crystal  symmetry  method  energy of mixing from AlInGa2Sb4 and AlInGa2As4 in the Pm structure [meV/atom]
monoclinic AlInGa2SbAs3  No. 6  DFT-PBEsol  3.603